Relaxed structures from a DFT study of Si on C's site next to Ti on Si's site in SiC (P63mc)

They can include metastable forms and reference structures, such as a clean host or a free molecule. Learned potentials proposed many of the starting structures, and made any amorphous part.

A periodic cell (C199Si200Ti, charge +1, net moment 1 μB), relaxed in r2SCAN:
400
Lattice="15.3893 0 0 -7.6947 13.3275 0 0 0 20.1545" pbc="T T T"
Si 0.001 -0.001 -0.001
Si 6.154 -0.001 -0.001
Si 9.234 0 -0.001
Si 12.31 0 -0.001
Si -1.54 2.666 0
Si 1.54 2.665 -0.001
Si 4.615 2.665 -0.001
Si 7.695 2.666 0
Si 10.772 2.666 0
Si -3.079 5.331 0
Si -0.001 5.332 -0.001
Si 6.156 5.332 -0.001
Si 9.234 5.331 0
Si -4.617 7.996 0
Si -1.539 7.996 -0.001
Si 1.539 7.997 -0.002
Si 4.616 7.997 -0.002
Si 7.694 7.996 -0.001
Si -6.156 10.664 -0.001
Si -3.078 10.664 -0.001
Si 3.078 10.662 -0.002
C 0.002 -0.001 1.893
C 3.078 0 1.894
C 6.153 -0.001 1.893
C 9.234 0 1.887
C 12.311 0.001 1.887
C -1.54 2.666 1.889
C 1.541 2.664 1.893
C 4.615 2.664 1.893
C 7.695 2.666 1.889
C 10.772 2.666 1.889
C -3.078 5.331 1.889
C -0.001 5.331 1.887
C 3.078 5.333 1.886
C 6.156 5.331 1.887
C 9.234 5.331 1.889
C -4.617 7.996 1.889
C -1.539 7.996 1.887
C 1.539 7.997 1.887
C 4.616 7.997 1.887
C 7.694 7.996 1.887
C -6.156 10.665 1.893
C -3.078 10.665 1.893
C 0.001 10.662 1.886
C 3.078 10.662 1.887
C 6.154 10.662 1.886
Si -0.003 1.779 2.515
Si 3.078 1.774 2.521
Si 6.158 1.779 2.515
Si 9.234 1.777 2.517
Si 12.31 1.777 2.517
Si -1.54 4.443 2.517
Si 1.539 4.447 2.513
Si 4.616 4.447 2.513
Si 7.695 4.443 2.517
Si 10.772 4.443 2.518
Si -3.078 7.107 2.517
Si 0.001 7.109 2.515
Si 3.078 7.11 2.516
Si 6.154 7.109 2.515
Si 9.233 7.107 2.517
Si -4.617 9.771 2.515
Si -1.536 9.772 2.513
Si 1.54 9.773 2.516
Si 4.615 9.773 2.516
Si 7.691 9.772 2.513
Si -6.153 12.441 2.521
Si -3.081 12.441 2.521
Si 0.003 12.437 2.513
Si 3.078 12.438 2.515
Si 6.152 12.437 2.513
C -0.002 1.778 4.413
C 3.078 1.774 4.437
C 6.157 1.778 4.413
C 9.234 1.777 4.413
C 12.311 1.777 4.413
C -1.539 4.443 4.413
C 1.539 4.449 4.407
C 4.616 4.449 4.407
C 7.694 4.443 4.413
C 10.772 4.443 4.414
C -3.077 7.108 4.413
C 0.002 7.109 4.41
C 3.078 7.11 4.412
C 6.154 7.109 4.41
C 9.233 7.108 4.413
C -4.617 9.771 4.413
C -1.534 9.771 4.407
C 1.54 9.773 4.412
C 4.615 9.773 4.412
C 7.689 9.771 4.407
C -6.153 12.441 4.437
C -3.081 12.441 4.437
C 0.005 12.436 4.407
C 3.078 12.437 4.41
C 6.15 12.436 4.407
Si 6.171 0 5.021
Si 9.238 -0.001 5.032
Si 12.307 -0.001 5.032
Si 15.373 0 5.021
Si 1.531 2.68 5.021
Si 4.624 2.68 5.021
Si 7.699 2.668 5.035
Si 10.772 2.666 5.036
Si 13.846 2.668 5.035
Si -3.079 5.331 5.036
Si -0.002 5.335 5.032
Si 3.078 5.336 5.033
Si 6.157 5.335 5.032
Si 9.234 5.331 5.036
Si -1.536 7.993 5.032
Si 1.539 7.997 5.035
Si 4.616 7.997 5.035
Si 7.691 7.993 5.032
Si 10.772 7.992 5.035
Si -3.07 10.649 5.021
Si 9.225 10.649 5.021
Si 0.004 10.66 5.033
Si 3.078 10.661 5.035
Si 6.151 10.66 5.033
Si 3.078 0 5.053
C 1.529 2.698 6.908
C 4.626 2.698 6.908
C 7.698 2.668 6.926
C 10.772 2.666 6.925
C 13.847 2.668 6.926
C -3.078 5.331 6.925
C -0.001 5.34 6.92
C 3.078 5.335 6.924
C 6.157 5.34 6.92
C 9.233 5.331 6.925
C -1.532 7.991 6.92
C 1.54 7.998 6.925
C 4.615 7.998 6.925
C 7.687 7.991 6.92
C 10.772 7.993 6.926
C -3.055 10.637 6.908
C 9.21 10.637 6.908
C 0.003 10.66 6.924
C 3.078 10.66 6.925
C 6.152 10.66 6.924
C -1.506 13.32 6.908
C 1.547 13.324 6.92
C 4.608 13.324 6.92
C 7.661 13.32 6.908
C 3.078 0 7.058
Si 1.415 0.96 7.52
Si 4.74 0.96 7.52
Si -4.617 11.408 7.52
Si 7.724 0.892 7.558
Si 10.772 0.889 7.555
Si 13.82 0.892 7.558
Si -0.018 3.578 7.558
Si 3.078 3.568 7.557
Si 6.173 3.578 7.558
Si 9.238 3.557 7.558
Si 12.307 3.557 7.558
Si -1.54 6.219 7.555
Si 1.538 6.224 7.557
Si 4.618 6.224 7.557
Si 7.695 6.219 7.555
Si 10.772 6.215 7.558
Si -3.066 8.858 7.558
Si 0.003 8.882 7.557
Si 3.078 8.885 7.558
Si 6.152 8.882 7.557
Si 9.222 8.858 7.558
Si -1.527 11.544 7.557
Si 1.543 11.549 7.557
Si 4.612 11.549 7.557
Si 7.682 11.544 7.557
Ti 3.078 0 9.24
C 7.734 0.89 9.45
C 10.772 0.892 9.448
C 13.811 0.89 9.45
C 1.371 0.985 9.422
C 4.784 0.985 9.422
C -0.021 3.587 9.45
C 6.176 3.587 9.45
C -1.542 6.218 9.448
C 7.697 6.218 9.448
C -3.06 8.85 9.45
C 9.215 8.85 9.45
C -4.617 11.357 9.422
C 3.078 3.558 9.453
C 9.238 3.557 9.452
C 12.307 3.557 9.452
C 1.537 6.224 9.453
C 4.618 6.224 9.453
C 10.772 6.214 9.452
C 0.003 8.882 9.453
C 3.078 8.885 9.454
C 6.153 8.882 9.453
C -1.536 11.549 9.453
C 1.543 11.55 9.453
C 4.612 11.55 9.453
C 7.691 11.549 9.453
Si 9.253 -0.001 10.079
Si 12.291 -0.001 10.079
Si 1.511 2.718 10.084
Si 4.644 2.718 10.084
Si 7.704 2.671 10.077
Si 10.772 2.667 10.077
Si 13.84 2.671 10.077
Si -0.009 5.349 10.079
Si 3.078 5.344 10.079
Si 6.164 5.349 10.079
Si 9.235 5.33 10.077
Si 12.31 5.33 10.077
Si -1.528 7.98 10.079
Si 1.541 7.998 10.079
Si 4.614 7.998 10.079
Si 7.683 7.98 10.079
Si 10.772 7.985 10.077
Si -3.047 10.612 10.084
Si 9.202 10.612 10.084
Si 0.01 10.656 10.079
Si 3.078 10.659 10.079
Si 6.145 10.656 10.079
Si -1.48 13.326 10.084
Si 7.636 13.326 10.084
Si 3.078 0 11.723
C 6.244 0.003 11.968
C 9.259 0.001 11.967
C 12.286 0.001 11.967
C 15.301 0.003 11.968
C 1.492 2.741 11.968
C 4.663 2.741 11.968
C 7.702 2.67 11.966
C 10.772 2.668 11.965
C 13.842 2.67 11.966
C 3.078 5.343 11.969
C 9.235 5.33 11.965
C 12.309 5.33 11.965
C -0.013 5.353 11.967
C 6.169 5.353 11.967
C -1.527 7.975 11.967
C 1.54 7.997 11.969
C 4.616 7.997 11.969
C 7.682 7.975 11.967
C 10.772 7.988 11.966
C -3.036 10.585 11.968
C 9.192 10.585 11.968
C 0.01 10.656 11.969
C 3.078 10.661 11.969
C 6.145 10.656 11.969
Si -0.015 1.786 12.604
Si 6.17 1.786 12.604
Si 9.24 1.778 12.598
Si 12.305 1.778 12.598
Si 3.078 2 12.622
Si -1.543 4.448 12.598
Si 7.698 4.448 12.598
Si 10.772 4.443 12.597
Si 1.515 4.49 12.603
Si 4.64 4.49 12.603
Si -3.076 7.102 12.598
Si 0.002 7.109 12.603
Si 3.078 7.116 12.601
Si 6.154 7.109 12.603
Si 9.231 7.102 12.598
Si -1.511 9.73 12.603
Si 7.666 9.73 12.603
Si -4.617 9.757 12.604
Si 1.546 9.77 12.601
Si 4.61 9.77 12.601
Si -6.349 12.328 12.622
Si -2.885 12.328 12.622
Si 0.052 12.436 12.603
Si 3.078 12.437 12.603
Si 6.103 12.437 12.603
C -0.001 1.778 14.497
C 3.078 1.804 14.505
C 6.156 1.778 14.497
C 9.234 1.777 14.494
C 12.31 1.777 14.494
C -1.539 4.444 14.494
C 7.695 4.444 14.494
C 10.772 4.443 14.493
C 1.535 4.453 14.497
C 4.62 4.453 14.497
C -3.077 7.107 14.494
C 0.001 7.109 14.498
C 3.078 7.111 14.495
C 6.154 7.109 14.498
C 9.233 7.107 14.494
C -4.617 9.773 14.497
C -1.532 9.765 14.497
C 1.541 9.772 14.495
C 4.614 9.772 14.495
C 7.687 9.765 14.497
C -6.179 12.426 14.505
C -3.055 12.426 14.505
C 0.011 12.437 14.497
C 3.078 12.438 14.498
C 6.145 12.437 14.497
Si 3.078 0 15.08
Si 6.171 0.002 15.126
Si 9.238 0.001 15.123
Si 12.306 0.001 15.123
Si 15.374 0.002 15.126
Si 1.53 2.678 15.126
Si 4.625 2.678 15.126
Si 7.698 2.668 15.119
Si 10.772 2.667 15.118
Si 13.847 2.668 15.119
Si -3.079 5.331 15.118
Si -0.004 5.335 15.123
Si 3.078 5.337 15.121
Si 6.159 5.335 15.123
Si 9.234 5.331 15.118
Si -1.538 7.992 15.123
Si 1.539 7.997 15.12
Si 4.616 7.997 15.12
Si 7.693 7.992 15.123
Si 10.772 7.993 15.119
Si -3.072 10.648 15.126
Si 9.227 10.648 15.126
Si 0.005 10.659 15.121
Si 3.078 10.661 15.12
Si 6.15 10.659 15.121
C 3.078 0 16.984
C 6.159 0.001 17.01
C 9.234 0.001 17.01
C 12.31 0.001 17.01
C 15.386 0.001 17.01
C -1.54 2.666 17.008
C 1.537 2.668 17.01
C 4.618 2.668 17.01
C 7.695 2.666 17.008
C 10.772 2.666 17.006
C -3.079 5.331 17.006
C -0.002 5.332 17.01
C 3.078 5.332 17.008
C 6.157 5.332 17.01
C 9.234 5.331 17.006
C -4.617 7.996 17.008
C -1.54 7.995 17.01
C 1.539 7.997 17.008
C 4.616 7.997 17.008
C 7.695 7.995 17.01
C -3.077 10.659 17.01
C 0.001 10.662 17.008
C 3.078 10.662 17.008
C 6.155 10.662 17.008
C 9.232 10.659 17.01
Si 1.54 0.888 17.63
Si 4.615 0.888 17.63
Si 7.697 0.89 17.64
Si 10.772 0.89 17.639
Si 13.848 0.89 17.64
Si -0.003 3.555 17.64
Si 3.078 3.556 17.638
Si 6.158 3.555 17.64
Si 9.234 3.555 17.637
Si 12.31 3.555 17.637
Si -1.541 6.219 17.639
Si 1.538 6.22 17.638
Si 4.617 6.22 17.638
Si 7.696 6.219 17.639
Si 10.772 6.219 17.637
Si -3.078 8.883 17.64
Si 0 8.884 17.638
Si 3.078 8.885 17.637
Si 6.155 8.884 17.638
Si 9.233 8.883 17.64
Si -1.538 11.55 17.638
Si 7.693 11.55 17.638
Si -4.617 11.552 17.63
Si 1.54 11.551 17.638
Si 4.616 11.551 17.638
C 1.54 0.888 19.53
C 4.615 0.888 19.53
C 7.694 0.889 19.535
C 10.772 0.89 19.533
C 13.851 0.889 19.535
C 0 3.554 19.535
C 3.078 3.554 19.533
C 6.155 3.554 19.535
C 9.233 3.554 19.532
C 12.311 3.554 19.532
C -1.54 6.219 19.533
C 1.538 6.22 19.532
C 4.617 6.22 19.532
C 7.695 6.219 19.533
C 10.772 6.22 19.532
C -3.079 8.886 19.535
C 0 8.885 19.532
C 3.078 8.885 19.532
C 6.156 8.885 19.532
C 9.234 8.886 19.535
C -4.617 11.553 19.53
C -1.539 11.551 19.533
C 1.539 11.551 19.532
C 4.616 11.551 19.532
C 7.694 11.551 19.533
Si 3.078 0 20.152
Si 3.078 5.333 20.152
Si 0.001 10.661 20.152
Si 6.154 10.661 20.152

A periodic cell (C199Si200Ti), relaxed in r2SCAN:
400
Lattice="15.3893 0 0 -7.6947 13.3275 0 0 0 20.1545" pbc="T T T"
Si -0.001 0 -0.002
Si 6.155 0.001 -0.001
Si 9.233 0.001 -0.001
Si -1.539 2.667 -0.001
Si 1.537 2.667 -0.001
Si 4.617 2.666 -0.001
Si 7.694 2.666 -0.001
Si 10.771 2.666 -0.001
Si -3.077 5.332 0.001
Si -0.001 5.332 0
Si 3.076 5.332 0.001
Si 6.156 5.331 -0.001
Si 9.232 5.331 -0.001
Si -4.616 7.997 -0.001
Si -1.539 7.997 0
Si 1.538 7.997 0
Si 4.615 7.997 -0.001
Si -6.156 10.662 -0.002
Si -3.078 10.661 -0.001
Si -0.001 10.661 0.001
Si 3.077 10.661 -0.001
Si 6.155 10.662 -0.002
C -0.001 0 1.887
C 3.075 -0.001 1.885
C 6.155 0.002 1.891
C 9.233 0.002 1.891
C 12.313 -0.001 1.885
C -1.538 2.666 1.887
C 1.537 2.666 1.887
C 4.617 2.665 1.891
C 7.694 2.666 1.891
C 10.771 2.665 1.891
C -3.077 5.332 1.889
C -0.001 5.332 1.889
C 3.076 5.332 1.889
C 6.156 5.331 1.891
C 9.232 5.331 1.891
C -4.616 7.998 1.887
C -1.539 7.997 1.889
C 1.538 7.997 1.889
C 4.615 7.998 1.887
C 7.694 7.999 1.885
C -6.157 10.663 1.887
C -3.079 10.661 1.887
C -0.001 10.661 1.889
C 3.078 10.661 1.887
C 6.155 10.663 1.887
Si -0.001 1.776 2.516
Si 3.074 1.775 2.513
Si 6.158 1.779 2.521
Si 9.23 1.779 2.521
Si 12.314 1.775 2.513
Si -1.539 4.443 2.518
Si 1.538 4.443 2.518
Si 4.614 4.444 2.516
Si 7.694 4.44 2.521
Si 10.774 4.444 2.516
Si -3.078 7.109 2.518
Si -0.001 7.108 2.519
Si 3.077 7.109 2.518
Si 6.155 7.112 2.513
Si 9.233 7.112 2.513
Si -4.618 9.774 2.516
Si -1.54 9.773 2.518
Si 1.539 9.773 2.518
Si 4.617 9.774 2.516
Si 7.694 9.775 2.517
Si -6.157 12.439 2.517
Si -3.082 12.438 2.513
Si -0.001 12.437 2.516
Si 3.081 12.438 2.513
Si 6.156 12.439 2.517
C -0.001 1.775 4.41
C 3.071 1.773 4.404
C 6.157 1.779 4.427
C 9.231 1.779 4.427
C 12.317 1.773 4.404
C -1.539 4.442 4.414
C 1.538 4.442 4.414
C 4.614 4.444 4.41
C 7.694 4.44 4.427
C 10.774 4.444 4.41
C -3.079 7.109 4.414
C -0.001 7.108 4.414
C 3.078 7.109 4.414
C 6.156 7.116 4.404
C 9.233 7.116 4.404
C -4.619 9.775 4.41
C -1.54 9.774 4.414
C 1.539 9.774 4.414
C 4.618 9.775 4.41
C 7.694 9.776 4.412
C -6.158 12.438 4.412
C -3.085 12.436 4.404
C -0.001 12.437 4.41
C 3.084 12.436 4.404
C 6.157 12.438 4.412
Si -0.001 0 5.036
Si -1.536 2.664 5.033
Si 1.535 2.664 5.033
Si 4.603 2.663 5.021
Si 10.785 2.663 5.021
Si -3.076 5.333 5.037
Si -0.001 5.332 5.037
Si 3.075 5.333 5.037
Si 6.151 5.344 5.021
Si 9.237 5.344 5.021
Si -4.617 8 5.033
Si -1.539 7.997 5.037
Si 1.538 7.997 5.037
Si 4.616 8 5.033
Si 7.694 8.001 5.033
Si -6.157 10.663 5.036
Si -3.081 10.66 5.033
Si -0.001 10.66 5.037
Si 3.08 10.66 5.033
Si 6.156 10.663 5.036
Si -4.621 13.326 5.033
Si -1.549 13.318 5.021
Si 1.548 13.318 5.021
Si 4.62 13.326 5.033
Si 7.694 2.666 5.06
C -1.532 2.663 6.921
C 1.531 2.663 6.921
C 4.585 2.657 6.9
C 10.804 2.657 6.9
C -3.076 5.333 6.927
C -0.001 5.331 6.926
C 3.075 5.333 6.927
C 6.147 5.363 6.9
C 9.241 5.363 6.9
C -4.616 8.005 6.921
C -1.54 7.997 6.926
C 1.538 7.997 6.926
C 4.615 8.005 6.921
C 7.694 8.001 6.924
C -6.158 10.663 6.925
C -3.085 10.658 6.921
C -0.001 10.66 6.927
C 3.084 10.658 6.921
C 6.157 10.663 6.925
C -7.695 13.326 6.925
C -4.621 13.326 6.924
C -1.563 13.305 6.9
C 1.562 13.305 6.9
C 4.62 13.326 6.924
C 7.694 2.666 7.019
Si 7.694 0.767 7.516
Si 6.05 3.615 7.516
Si 9.338 3.615 7.516
Si 1.535 0.888 7.558
Si 4.609 0.885 7.554
Si 10.779 0.885 7.554
Si 13.853 0.888 7.558
Si -0.001 3.554 7.556
Si 3.055 3.555 7.559
Si 12.333 3.555 7.559
Si -1.537 6.221 7.559
Si 1.536 6.221 7.559
Si 4.605 6.238 7.559
Si 7.694 6.228 7.554
Si 10.783 6.238 7.559
Si -3.079 8.886 7.556
Si -0.001 8.882 7.559
Si 3.078 8.886 7.556
Si 6.155 8.889 7.558
Si 9.234 8.889 7.558
Si -4.62 11.549 7.558
Si -1.55 11.532 7.559
Si 1.549 11.532 7.559
Si 4.619 11.549 7.558
Si 7.694 11.551 7.558
Ti 7.694 2.666 9.349
C 7.694 0.672 9.381
C -0.001 3.557 9.449
C 5.968 3.663 9.381
C 9.421 3.663 9.381
C -3.076 8.884 9.449
C 3.075 8.884 9.449
C 1.535 0.888 9.453
C 4.615 0.888 9.451
C 10.773 0.888 9.451
C 13.853 0.888 9.453
C 3.037 3.554 9.451
C 12.351 3.554 9.451
C -1.535 6.222 9.452
C 1.534 6.222 9.452
C 7.694 6.221 9.451
C 4.597 6.255 9.451
C 10.792 6.255 9.451
C -0.001 8.881 9.452
C 6.155 8.889 9.453
C 9.234 8.889 9.453
C -4.62 11.549 9.453
C -1.56 11.517 9.451
C 1.559 11.517 9.451
C 4.619 11.549 9.453
C 7.694 11.551 9.454
Si -1.522 2.665 10.079
Si 1.521 2.665 10.079
Si 4.572 2.671 10.081
Si 10.816 2.671 10.081
Si -3.072 5.335 10.076
Si -0.001 5.332 10.076
Si 3.071 5.335 10.076
Si 6.129 5.367 10.081
Si 9.259 5.367 10.081
Si -4.609 8.012 10.079
Si -1.539 7.996 10.076
Si 1.538 7.996 10.076
Si 4.608 8.012 10.079
Si 7.694 8.003 10.078
Si -3.088 10.648 10.079
Si 3.087 10.648 10.079
Si -0.001 10.655 10.076
Si 6.157 10.664 10.079
Si 9.231 10.664 10.079
Si -4.622 13.325 10.078
Si -1.557 13.287 10.081
Si 1.556 13.287 10.081
Si 4.621 13.325 10.078
Si 7.694 13.326 10.079
Si 7.694 2.666 11.704
C -0.001 -0.001 11.969
C -1.516 2.666 11.968
C 1.515 2.666 11.968
C 4.536 2.669 11.97
C 10.852 2.669 11.97
C -3.072 5.335 11.966
C -0.001 5.333 11.965
C 3.071 5.335 11.966
C 6.113 5.399 11.97
C 9.275 5.399 11.97
C -4.606 8.018 11.968
C -1.538 7.996 11.965
C 1.537 7.996 11.966
C 4.605 8.018 11.968
C 7.694 8.007 11.969
C -3.09 10.642 11.968
C 3.089 10.642 11.968
C -6.157 10.663 11.969
C -0.001 10.655 11.966
C 6.156 10.663 11.969
C -4.626 13.323 11.969
C -1.577 13.257 11.97
C 1.576 13.257 11.97
C 4.625 13.323 11.969
Si 5.99 1.682 12.638
Si 9.399 1.682 12.638
Si -0.001 1.776 12.602
Si 3.034 1.778 12.6
Si 12.354 1.778 12.6
Si -1.535 4.443 12.597
Si 1.534 4.443 12.597
Si 4.607 4.448 12.603
Si 10.781 4.448 12.603
Si 7.694 4.634 12.638
Si -3.076 7.112 12.597
Si -0.001 7.108 12.595
Si 3.075 7.112 12.597
Si 6.134 7.146 12.6
Si 9.255 7.146 12.6
Si -4.619 9.775 12.602
Si -1.541 9.77 12.597
Si 1.54 9.77 12.597
Si 4.618 9.775 12.602
Si 7.694 9.779 12.599
Si -6.161 12.437 12.599
Si -3.1 12.402 12.6
Si -0.001 12.429 12.603
Si 3.099 12.402 12.6
Si 6.16 12.437 12.599
C -0.001 1.776 14.498
C 3.067 1.775 14.497
C 6.125 1.76 14.522
C 9.263 1.76 14.522
C 12.322 1.775 14.497
C -1.539 4.443 14.494
C 1.538 4.443 14.494
C 4.617 4.442 14.5
C 10.771 4.442 14.5
C 7.694 4.477 14.522
C -3.078 7.109 14.494
C -0.001 7.108 14.492
C 3.077 7.109 14.494
C 6.152 7.119 14.497
C 9.237 7.119 14.497
C -4.619 9.775 14.498
C -1.54 9.773 14.494
C 1.539 9.773 14.494
C 4.617 9.775 14.498
C 7.694 9.777 14.495
C -6.159 12.438 14.495
C -3.085 12.431 14.497
C -0.001 12.44 14.5
C 3.084 12.431 14.497
C 6.157 12.438 14.495
Si -0.001 0 15.118
Si -1.536 2.666 15.121
Si 1.534 2.666 15.121
Si 4.603 2.665 15.13
Si 7.694 2.666 15.081
Si 10.785 2.665 15.13
Si -3.078 5.332 15.117
Si -0.001 5.332 15.116
Si 3.077 5.332 15.117
Si 6.149 5.344 15.13
Si 9.239 5.344 15.13
Si -4.615 8 15.121
Si -1.539 7.997 15.116
Si 1.538 7.997 15.116
Si 4.614 8 15.121
Si 7.694 8.001 15.119
Si -6.157 10.663 15.118
Si -3.08 10.659 15.121
Si -0.001 10.662 15.117
Si 3.079 10.659 15.121
Si 6.156 10.663 15.118
Si -4.621 13.326 15.119
Si -1.547 13.317 15.13
Si 1.546 13.317 15.13
Si 4.62 13.326 15.119
C -0.001 0 17.007
C 3.076 0 17.008
C 12.312 0 17.008
C -1.538 2.667 17.01
C 1.537 2.667 17.01
C 4.611 2.668 17.016
C 7.694 2.666 16.989
C 10.778 2.668 17.016
C -3.077 5.332 17.008
C -0.001 5.332 17.006
C 3.076 5.332 17.008
C 6.151 5.335 17.016
C 9.237 5.335 17.016
C -4.616 7.997 17.01
C -1.539 7.997 17.006
C 1.538 7.997 17.006
C 4.614 7.997 17.01
C 7.694 7.998 17.008
C -6.156 10.663 17.007
C -3.078 10.661 17.01
C -0.001 10.661 17.008
C 3.077 10.661 17.01
C 6.155 10.663 17.007
C -1.541 13.322 17.016
C 1.54 13.322 17.016
Si 1.538 0.889 17.636
Si 4.615 0.888 17.639
Si 7.694 0.89 17.632
Si 10.773 0.888 17.639
Si 13.85 0.889 17.636
Si -0.001 3.556 17.638
Si 3.075 3.556 17.641
Si 6.157 3.554 17.632
Si 9.232 3.554 17.632
Si 12.313 3.556 17.641
Si -1.539 6.22 17.636
Si 1.538 6.22 17.636
Si 4.613 6.221 17.641
Si 7.694 6.221 17.639
Si 10.775 6.221 17.641
Si -3.077 8.885 17.638
Si -0.001 8.884 17.636
Si 3.076 8.885 17.638
Si 6.154 8.886 17.636
Si 9.234 8.886 17.636
Si -1.539 11.548 17.641
Si 1.538 11.548 17.641
Si -4.617 11.55 17.636
Si 4.616 11.55 17.636
Si 7.694 11.551 17.636
C 1.538 0.889 19.531
C 4.616 0.889 19.534
C 7.694 0.89 19.531
C 10.773 0.889 19.534
C 13.85 0.889 19.531
C -0.001 3.556 19.532
C 3.077 3.555 19.536
C 6.156 3.554 19.531
C 9.232 3.554 19.531
C 12.312 3.555 19.536
C -1.539 6.22 19.532
C 1.538 6.22 19.532
C 4.615 6.22 19.536
C 7.694 6.221 19.534
C 10.773 6.22 19.536
C -3.077 8.885 19.532
C -0.001 8.885 19.532
C 3.076 8.885 19.532
C 6.154 8.886 19.531
C 9.234 8.886 19.531
C -1.539 11.55 19.536
C 1.538 11.55 19.536
C -4.617 11.55 19.531
C 4.616 11.55 19.531
C 7.694 11.551 19.531
Si 3.076 0 20.152
Si 12.312 0 20.152
Si 7.694 7.998 20.152
